Simulation summary

PBEsol run on TiHfMgSrO6 in Pmm2 (remark: doubtful: the cell and its end members may not have kept one structure) finished: energy of mixing from Sr2HfTiO6 and Mg2HfTiO6 in the P4mm structure = -6.569 meV/atom